Calculated properties

## Zr4PtCu (space group I422), (100) surface, 6.6 Å film
EAM (force field) results
surface energy: 1.79 J/m2

## Co2Cu5 (space group Immm), (100) surface, 4.9 Å film
DFT-LDA results
remark: doubtful: it includes the strain energy of another functional's geometry
surface energy: 2.76 J/m2

## orthorhombic Au4CuGa2 (space group Pbam, no. 55)
HSE results
density of states within about 0.4 eV of the Fermi level: 0.252 states/eV per atom

## orthorhombic ordered AlAs0.5Sb0.5 (010) surface (space group Pmc21, no. 26), 21.7 Å thin film
optB88-vdW results
surface energy: 0.68 J/m2

## monoclinic Br2Cl2FrK2Rb (space group P2/m, no. 10)
r²SCAN results
formation energy: -2.12 eV/atom

## hexagonal AlGaInN3 (space group P63mc, no. 186), neutral In antisite on the Al site (In_Al), vs. pure elements, 48 atoms/cell
r2SCAN+D3(BJ) results
formation energy: 2.98 eV

## TiVW4N6 (space group Pm), S substituting for N (site 4 of 6), 1 in 12
r2SCAN+rVV10 results
density of states within about 0.4 eV of the Fermi level: 0.445 states/eV per atom

## tetragonal ordered CuIn0.5Al0.5Te2 (100) surface (space group I-42m, no. 121), 6.1 Å thin film
optPBE-vdW results
electron affinity: 3.88 eV

## monoclinic Cl2H8N4Zn (space group C2/m, no. 12), S-for-Cl substitution (S_Cl), 1/6 substitution
HSE results
calculated widest gap near the Fermi level: 3.384 eV
calculated gap between filled and empty levels: 1.799 eV
net spin moment of the cell: 1 μB
largest spin moment on one atom: 0.664 μB

## Ti3TaRu2 (space group P4/mmm), neutral Ta-on-Ru antisite, 24-atom cell
r²SCAN results
density of states within about 0.4 eV of the Fermi level: 0.790 states/eV per atom

## orthorhombic S2Se2UZr (space group Pmn21, no. 31)
GGA-PBEsol results
net magnetic moment: 0.32 μB/atom

## CdHg2Zn2S5 (space group R3m), (11-20) surface, 4.0 Å film
PBEsol+D3(BJ) results
remark: doubtful: it includes the strain energy of another functional's geometry
surface energy: 0.54 J/m2

## monoclinic Au10Co2In3Sn (space group Cm, no. 8)
GGA-PBEsol results
volume: 17.2 Å³/atom

## trigonal S5Se3VW3 (space group P3m1, no. 156), neutral W-site vacancy (v_W) (site 2 of 3), 36-atom simulation cell
rVV10 results
density of states within about 0.4 eV of the Fermi level: 0.212 states/eV per atom
spin polarisation near the Fermi level: -16.98 %
net spin moment of the cell: 2.73 μB
largest spin moment on one atom: 0.812 μB

## cubic Nb4O12Sr3 (space group Im-3, no. 204), neutral Sr-site vacancy (V_Sr), 38-atom simulation cell
r²SCAN results
mean outward shift of the defect site's first shell of neighbours: 0.082 Å
largest shift of a host atom: 0.201 Å

## HgGeF6 (space group R-3)
r²SCAN results
lattice constant a: 5.107 Å
lattice constant c: 14.24 Å